Calculated properties

ZrOs on Ge(110)
functional: r2SCAN with HSE06 band edges
remark: this method failed its lab check
electron injection barrier: 0.31 eV
hole injection barrier: 0.34 eV

Ga(010) on a FeB-type TiSi(001) substrate
functional: r2SCAN+rVV10
ideal work of separation: 2.17 J m⁻²
work of adhesion (capped at twice the metal surface energy): 2.17 J m⁻²
film–substrate separation: 1.65 Å

largely disordered Ni$_{3}$Lu gate electrode on Al$_{2}$O$_{3}$, with 7 O/nm² at the interface
functional: r2SCAN with HSE06 band edges
remark: a learned potential made the glass; doubtful
hole injection barrier: 4.381 eV

Pnma Ni2Si(001) on R3m GeTe(11-20)
functional: r2SCAN+rVV10 with HSE06 band edges
remark: this method failed a lab check: a barrier's change between two metals on one substrate
electron injection barrier: 0.75 eV

interface of AlGaP (Al content 31.25%) with GaP, (001) orientation, at the in-plane lattice constant of Al$_{0.3125}$Ga$_{0.6875}$P
functional: HSE06 with spin–orbit coupling
conduction band discontinuity ΔE$_{c}$ (positive if higher in GaP): 0.157 eV
valence band discontinuity ΔE$_{v}$ (positive if higher in Al$_{0.3125}$Ga$_{0.6875}$P): -0.194 eV
calculated energy gap of Al$_{0.3125}$Ga$_{0.6875}$P: 2.232 eV
calculated energy gap of GaP: 2.195 eV

ErAs/InAlP$_{2}$(001) Schottky junction
functional: r²SCAN
interface energy: -0.22 J m⁻²

SnSe$_{2}$/CdI$_{2}$ heterobilayer
functional: r2SCAN+rVV10 with HSE06 band edges
conduction band discontinuity ΔE$_{c}$ (positive if higher in SnSe$_{2}$): -1.486 eV

Ba$_{3}$As$_{2}$O$_{8}$(0001) (R$\bar{3}$m) grown on ScAlN$_{2}$(100) (Pmc2$_{1}$) [wurtzite (11-20)]
functional: r2SCAN+rVV10 with HSE06 band edges
valence band discontinuity ΔE$_{v}$ (positive if higher in Ba$_{3}$As$_{2}$O$_{8}$): -4.00 eV
conduction band discontinuity ΔE$_{c}$ (positive if higher in Ba$_{3}$As$_{2}$O$_{8}$): -1.94 eV

largely disordered Al$_{3}$Be gate electrode on ZrO$_{2}$, with 7 O/nm² at the interface
functional: r²SCAN
remark: a learned potential made the glass; this method failed its lab check
gate electrode EWF: 3.608 eV

In0.3125Ga0.6875As/In0.6875Al0.3125P on InP(110)
functional: HSE06 with spin–orbit coupling
conduction band discontinuity ΔE$_{c}$ (positive if higher in In$_{0.6875}$Al$_{0.3125}$P): 0.623 eV
valence band discontinuity ΔE$_{v}$ (positive if higher in In$_{0.3125}$Ga$_{0.6875}$As): 0.552 eV
calculated energy gap of In$_{0.3125}$Ga$_{0.6875}$As: 0.537 eV
calculated energy gap of In$_{0.6875}$Al$_{0.3125}$P: 1.712 eV

In(101) on a scheelite-type LiYF$_{4}$(101) substrate
functional: r2SCAN+rVV10
film–substrate separation: 2.52 Å

crystalline TaW gate electrode on HfO$_{2}$, with 2 O/nm² at the interface
functional: r²SCAN
remark: a learned potential made the glass; this method failed its lab check
gate electrode EWF: 3.939 eV

Hf(0001) (P6$_{3}$/mmc) on top of Mg$_{2}$Sn(111) (Fm$\bar{3}$m)
functional: r2SCAN+rVV10
shortest distance across the interface: 2.83 Å
interface dipole (ID): 1.62 eV

tin in copper
functional: r²SCAN
SFE change per unit solute content: -6.475 mJ/m² per at.%
pure-metal stacking-fault energy: 51.074 mJ/m²
volume change per solute atom: 10.581 Å^3

Cd/Ge(100) Schottky junction
functional: r²SCAN
interface energy: 0.64 J m⁻²

interface of AlGaP (Al content 56.25%) with AlGaP (Al content 81.25%), (001) orientation, at the in-plane lattice constant of Al$_{0.8125}$Ga$_{0.1875}$P
functional: HSE06 with spin–orbit coupling
conduction band discontinuity ΔE$_{c}$ (positive if higher in Al$_{0.8125}$Ga$_{0.1875}$P): -0.130 eV
valence band discontinuity ΔE$_{v}$ (positive if higher in Al$_{0.5625}$Ga$_{0.4375}$P): 0.152 eV
calculated energy gap of Al$_{0.5625}$Ga$_{0.4375}$P: 2.223 eV
calculated energy gap of Al$_{0.8125}$Ga$_{0.1875}$P: 2.245 eV